DFT results

Calculations on TiRu5Al4 (P4/mmm) with HISS yield a calculated band gap Eg of 0.0 eV.
Calculations on the (100) surface of Mg2Ir2Si (P4/mbm) (12.2 Å film) with HSE06 yield a calculated band gap Eg of 0.0 eV.
With LDA (VWN), we obtain for VNiGe (Pnma) a calculated band gap Eg of 0.0 eV.
Calculations on Ta7Ag (Im-3m) with MN12-L yield a calculated band gap Eg of 0.0 eV.